First-principles data

Task: estimate the rVV10 result for MoWVSnS₈ (Cm, no. 8).
Answer: E_form -0.67 eV per atom